DFT results

compound, system, theory, remark, lower limit of log10 of the uptake rate on TiN(100) over that on SiO2 (400 °C), upper limit of log10 of the uptake rate on TiN(100) over that on SiO2 (400 °C)
bare TiN(100) surface versus an amorphous SiO2 surface with 4.1 OH per nm², "initial uptake of MoOCl4 after the inhibitor pyridine (100 Pa; a layer with a one-molecule gap in each cell wherever it stays), precursor at 10 Pa", transition-state theory on rev-vdW-DF2//r2SCAN+rVV10 (no better than guessing on published processes), "this method missed its lab check on sticking probabilities; first steps on ideal surfaces, not a film's selectivity; one patch of a glass that a learned potential made; the limits are for a further step that takes 1 s or no time; the slab has a lower form; this approach missed its lab check on selectivity; uptake on TiN(100) may be too high", -0.9, 2.9